Calculated properties

According to RPBE, the Oᵢ–V_Al complex in intermetallic Al₃Nb (#139) (vacancy on the 4d Al site of the D0₂₂ structure) (remark: not checked against measurements) has a formation energy above that of the most favorable O site, at the Al-rich extreme where the formation energy of a native defect falls to zero of 3.49 eV, a formation energy above that of the most favorable O site, at the Nb-rich extreme where the formation energy of a native defect falls to zero of 0.69 eV and a formation energy above that of the most favorable O site, for chemical potentials at the middle of their allowed range of 1.58 eV.

At the PBEsol level, the Oᵢ–V_Ni complex in intermetallic Al₃Ni (#62) (remark: not checked against measurements; a lower pair with a displaced host atom isn't counted) shows a formation energy above that of the most favorable O site, at the Al-rich extreme where the formation energy of a native defect falls to zero of 0.00 eV, a formation energy above that of the most favorable O site, at the Ni-rich extreme where the formation energy of a native defect falls to zero of 1.05 eV and a formation energy above that of the most favorable O site, for chemical potentials at the middle of their allowed range of 0.13 eV.

According to PBEsol, off-center O_Si in nickel silicide (NiSi) (#62) (remark: not checked against measurements) has a formation energy above that of the most favorable O site, at the Si-rich extreme where the formation energy of a native defect falls to zero of 3.83 eV and a formation energy above that of the most favorable O site, for chemical potentials at the middle of their allowed range of 1.76 eV.